According to GGA-PBE, a P atom occupying a Te lattice site (next to 3 Ge and 3 Sn) in GeSeSn2Te2 in P3m1 (1 in every 8 substituted) (remark: doubtful: it includes the strain energy of another functional's geometry) has a substitution energy of 0.68 eV.
At the SevenNet-l3i5 (machine-learned potential) level, FeNi4Pt2 in R-3m shows a volume of 12.7 Å³/atom.
At the GGA-PBEsol level, Si substituting for B in RbMgBO3 in P63/mmc (1 in 6) shows a net spin moment of the cell of 1 μB and a largest spin moment on one atom of 0.085 μB.
At the GGA-PBE level, GeN2OSi in Cc shows a formation energy of -1.09 eV/atom.
At the LDA level, a two-dimensional (2D) nanosheet of 1T-HfS2 (4 layers thick) shows a theoretical smallest direct gap of 1.711 eV.
According to GGA-PBEsol, InN5Sc2Y2 in Immm has a formation energy of -1.51 eV/atom.
According to PBE+D3(BJ), a two-dimensional (2D) nanosheet of HfSe2Te2Zr in Pm (2 layers thick) has a cleavage energy of 0.49 J/m2.
According to SCAN, MgO4Zn3 in Amm2 has a volume of 12.3 Å³/atom.
According to GGA-PBE, CSi3 in P3m1 has a density of states within about 0.4 eV of the Fermi level of 0.182 states/eV per atom.
According to GGA-PBE, the (0001) surface plane of trigonal Te (film thickness 9.9 Å) has a work function of 4.48 eV. When Te (P3121) is measured, the work function is 4.7 eV (contact potential).
At the GGA-PBEsol level, neutral interstitial Si in beta-tin Si (32-atom supercell) shows a density of states within about 0.4 eV of the Fermi level of 0.369 states/eV per atom.
At the optB86b-vdW level, a neutral Sb vacancy in Mg3Sb2 in P-3m1 (under -1.5% of biaxial strain in the (0001) plane, 45-atom cell, Mg-rich) (remark: doubtful: it includes the strain energy of another functional's geometry) shows a formation energy of 1.06 eV.
According to PBEsol+D3, a sheet of BiSbSTe2 in R3m (2 layers) (remark: doubtful) has an electron affinity of 4.45 eV.
At the WC level, a neutral Si vacancy in 3R-CaSi2 in R-3m (under -1.2% of biaxial strain in the (0001) plane, 48-atom cell) shows a density of states within about 0.4 eV of the Fermi level of 0.291 states/eV per atom.
According to r²SCAN, C2HfMo in P-3m1 has a density of states within about 0.4 eV of the Fermi level of 0.332 states/eV per atom.
At the mBJ level, As2Ge2O in Cmc21 shows a hole mass (harmonic mean over directions) of 0.509 m_e.
At the r²SCAN level, β-N4Si3 shows a lattice constant a of 7.604 Å and a lattice constant c of 2.905 Å. In experiments on it, a = 7.608, c = 2.911 Å (β).
According to GGA-PBEsol, the (100) surface of LaCoSi in P4/nmm (8.0 Å film) has a density of states within about 0.2 eV of the Fermi level of 0.570 states/eV per atom.
At the GLLB-SC level, GeTe4Zr in Cmc21 shows a hole mass (harmonic mean over directions) of 0.409 m_e.
According to r²SCAN, the (110) surface plane of FLi (film thickness 10.1 Å) has an electron affinity of 0.61 eV. Experiment gives FLi (Fm-3m) an electron affinity of 1 eV (nanostructure, 15 nm nanocrystalline film on Si(001), not epitaxial, (e).
At the RPBE level, the (11-20) surface plane of AlAs5In4 in R3m (film thickness 6.5 Å) shows an ionization potential of 4.83 eV.
At the GGA-PBE level, the (11-20) surface of Ru2NiCu in R-3m (5.2 Å film) shows a density of states within about 0.2 eV of the Fermi level of 1.798 states/eV per atom.
At the GGA-PBEsol level, a neutral Cu interstitial in CaPbMo2O8 in I-4 (24-atom cell) shows a net spin moment of the cell of 1 μB and a largest spin moment on one atom of 0.147 μB.
At the GGA-PBEsol level, NZr in P63/mmc shows an elastic constant C33 of 546.3 GPa and an elastic constant C44 of 128.0 GPa.
According to GGA-PBEsol, GeSiW in I4mm (remark: doubtful: the average over energy may be far from the value at the Fermi level itself, and can even change the other way) has a density of states within about 0.4 eV of the Fermi level of 0.197 states/eV per atom.
According to LDA, the (100) surface plane of AsGa3Sb2 in Imm2 (film thickness 6.4 Å) has a work function of 4.86 eV.
At the PBE+D3(BJ) level, Cl12Cs4PbSn3 in Im-3m (remark: doubtful: it includes the strain energy of another functional's geometry) shows a formation energy of -1.73 eV/atom.
According to GGA-PBEsol, the (010) surface of NbW3 in Cmmm (4.5 Å film) has a work function of 4.66 eV.
At the GGA-PBE level, the (11-20) surface plane of Ge2SiSn in R3m (hydrogen-terminated film, 4.2 Å thick) shows a distance between the film's outermost nuclei other than H of 2.171 Å and a shortest distance between two atoms other than H of 2.410 Å.
According to GGA-PBEsol, the (010) surface plane of O5Ta2 in Pmmn (film thickness 13.0 Å) has a mean distance to the nearest neighbour of 1.928 Å, a distance between the film's outermost nuclei of 11.00 Å and a shortest distance between two atoms of 1.880 Å.
At the MS2 level, B1 CaSe shows a theoretical smallest direct gap of 3.451 eV. As measured, CaSe (Fm-3m) has a smallest direct gap of 4.9 eV (NaCl structure, 2 K, at X).
According to r²SCAN, a neutral B-on-P antisite defect in c-BP (54-atom supercell) (remark: doubtful) has a net spin moment of the cell of 0.272 μB and a largest spin moment on one atom of 0.025 μB.